Calculated properties

NbSi2 growth on the Si-terminated NbSi2(10-12) surface by thermal ALD with sequential pulses of Nb(N(CH3)2)5 and then SiH3Cl, doses: 10 Pa for 2 s then 100 Pa for 10 s, with 5 s purges | a mean-field microkinetic model on r²SCAN+rVV10//rev-vdW-DF2 (worse than guessing on published processes) (remark: this model missed its lab check; growth from the precursor alone may be false; the model has no sink for the precursor's carbon, so any that stays limits growth; saturation is unsure, as dense layers rebuild the surface; no growth of NbSi2, with solid Si3N4 favoured; that may be false, as this functional puts deposition too far uphill) | net Nb growth per cycle at 100 °C: 0.00 atoms/nm² | net Si growth per cycle at 100 °C: 0.0065 atoms/nm²